Computed values

Q: What does SevenNet-l3i5 (machine-learned potential) give for Cu4InGaAl2S8 (Amm2) (-1% uniaxial strain along [100])?
A: The strain energy E_s is 0.525 meV atom⁻¹ and the uniaxial normal stress (compression negative) is -0.859 GPa.

Task: estimate the PET-OMat-S (machine-learned potential) result for Hf₃ZrPd₄Ge₄ (Cm) (-0.5% [100] uniaxial strain).
Answer: strain energy E_s 0.199 meV atom⁻¹ and uniaxial normal stress (compression negative) -0.685 GPa

Q: What does rev-vdW-DF2 give for ordered InTe₀.₅S₀.₅ (Ima2) (biaxial ε_∥ = +1.2%, (001) plane)?
A: The strain energy E_s is 1.314 meV atom⁻¹ and the average in-plane normal stress (+ tensile, − compressive) is 0.585 GPa.

Q: What does PET-OMAD-S (machine-learned potential) give for Ti₅Ru₆ (Immm) (biaxial ε_∥ = +1%, (100) plane)?
A: The strain energy E_s is 2.323 meV atom⁻¹ and the average in-plane normal stress (+ tensile, − compressive) is 2.552 GPa.

Task: estimate the PET-OMAD-S+D3(BJ) (machine-learned potential) result for C₁₈H₁₀Cl₂O₂S₂ (P1̄) (-1.5% [100] uniaxial strain).
Answer: strain energy E_s 0.120 meV atom⁻¹ and uniaxial normal stress (compression negative) -0.159 GPa

Task: estimate the MACE-MPA-0 (machine-learned potential) result for Mn₃Pt (P4̄m2) (+4.5% equibiaxial strain in (100), other strain components zero) (remark: doubtful).
Answer: strain energy E_s 46.35 meV atom⁻¹ and average in-plane normal stress (+ tensile, − compressive) 11.07 GPa

Q: What does PET-OMat-S+D3(BJ) (machine-learned potential) give for ordered Bi₂S₁.₅Te₁.₅ (Cm) (+3% equibiaxial strain in (0001), other strain components zero)?
A: The strain energy E_s is 15.58 meV atom⁻¹ and the average in-plane normal stress (+ tensile, − compressive) is 2.704 GPa.

Q: What does r²SCAN give for ordered Ta₀.₂₅Nb₀.₇₅P₂ (P1) (biaxial ε_∥ = +1.2%, (001) plane)?
A: The strain energy E_s is 4.271 meV atom⁻¹ and the average in-plane normal stress (+ tensile, − compressive) is 3.650 GPa.

Q: What does r²SCAN give for La₄Ni₆Au₂SiGe₇ (I4̄2m) (biaxial ε_∥ = +2%, (001) plane) (remark: doubtful)?
A: The strain energy E_s is 7.022 meV atom⁻¹.

Q: What does PBEsol give for SrMgSi (Pnma) (+2% [100] uniaxial strain)?
A: The strain energy E_s is 2.729 meV atom⁻¹ and the uniaxial normal stress (compression negative) is 1.779 GPa.

Q: What does GFN1-xTB (tight binding) give for B8 AlAs (biaxial ε_∥ = +1%, (0001) plane) (remark: doubtful: it relaxed to a cell whose proportions differ from the given one's by over 8%)?
A: The strain energy E_s is 1.318 meV atom⁻¹ and the average in-plane normal stress (+ tensile, − compressive) is 1.480 GPa.

Task: estimate the PET-OMat-S (machine-learned potential) result for Al5N3PAs (Imm2) (-0.5% biaxial strain in the (010) plane).
Answer: strain energy E_s 0.367 meV atom⁻¹ and average in-plane normal stress (+ tensile, − compressive) -0.820 GPa

Task: estimate the PBEsol result for Rh₂RuAl₄ (R3m) (biaxial ε_∥ = -1%, (0001) plane).
Answer: strain energy E_s 3.034 meV atom⁻¹ and average in-plane normal stress (+ tensile, − compressive) -3.426 GPa

Task: estimate the MACE-MPA-0+D3(BJ) (machine-learned potential) result for InGa₂Al₃As₆ (P3m1) (-0.8% [112̄0] uniaxial strain).
Answer: strain energy E_s 0.411 meV atom⁻¹ and uniaxial normal stress (compression negative) -0.698 GPa

Task: estimate the PET-MAD-S 1.6 (machine-learned potential) result for ScWMo4 (C2/m) (-2% uniaxial strain along [001]).
Answer: strain energy E_s 5.449 meV atom⁻¹ and uniaxial normal stress (compression negative) -5.319 GPa

Task: estimate the SevenNet-0 (machine-learned potential) result for Pt3Al (Pm-3m) (-0.8% biaxial strain in the (110) plane).
Answer: strain energy E_s 1.388 meV atom⁻¹ and average in-plane normal stress (+ tensile, − compressive) -1.823 GPa

Q: What does PET-OMat-S (machine-learned potential) give for W₃MoCu₂Al₁₀ (P4/mmm) (biaxial ε_∥ = -1%, (001) plane)?
A: The strain energy E_s is 3.198 meV atom⁻¹ and the average in-plane normal stress (+ tensile, − compressive) is -3.486 GPa.

Task: estimate the r²SCAN result for RbYbSe₂ (R3̄m) (biaxial ε_∥ = +1%, (0001) plane) (remark: 4f levels left out).
Answer: strain energy E_s 1.604 meV atom⁻¹

Task: estimate the MACE-MPA-0 (machine-learned potential) result for Gd2CuO4 (I4/mmm) (-2.4% uniaxial strain along [100], other dimensions held).
Answer: strain energy E_s 6.863 meV atom⁻¹ and uniaxial normal stress (compression negative) -7.274 GPa

Q: What does SevenNet-l3i5 (machine-learned potential) give for RhAgCu5Al (Pmm2) (+2.25% shear strain between [010] and [001])?
A: The strain energy E_s is 0.892 meV atom⁻¹ and the shear stress is 0.958 GPa.

Task: estimate the HSE06 result for SrB2PtO6 (R-3) (-3.6% biaxial strain in the (0001) plane) (remark: doubtful: two programs disagree under PBEsol).
Answer: strain energy E_s 23.83 meV atom⁻¹

Task: estimate the Stillinger-Weber (force field) result for a sheet of Mo2S2SeTe (+0.8% biaxial strain in its plane).
Answer: strain energy E_s 1.442 meV atom⁻¹ and avg. in-plane σ_2D (tension > 0) 0.913 N/m

Task: estimate the LAK result for Li₂SnGeS₄ (Cm) (biaxial ε_∥ = -0.5%, (100) plane).
Answer: strain energy E_s 0.310 meV atom⁻¹ and average in-plane normal stress (+ tensile, − compressive) -0.422 GPa

Q: What does PET-OMat-S (machine-learned potential) give for Ga₂Al₂N₃P (Cm) (+1% [001] uniaxial strain)?
A: The strain energy E_s is 0.717 meV atom⁻¹ and the uniaxial normal stress (compression negative) is 1.717 GPa.